Simulation summary

r²SCAN gives Ca₂RhZn (P2₁/m, no. 11) a product of resistivity and electron mean free path along the least favourable axis of 39.1 ×10⁻¹⁶ Ω m². r²SCAN gives BaZnGaGe₂ (I-4m2, no. 119) a product of resistivity and electron mean free path along the least favourable axis of 82.1 ×10⁻¹⁶ Ω m². r²SCAN predicts that GdPt₂InSi (P4/nmm, no. 129) has a product of resistivity and electron mean free path along the least favourable axis of 19.1 ×10⁻¹⁶ Ω m². r²SCAN gives YbSeO₄ (Cmcm, no. 63) a product of resistivity and electron mean free path along the least favourable axis of 202 ×10⁻¹⁶ Ω m².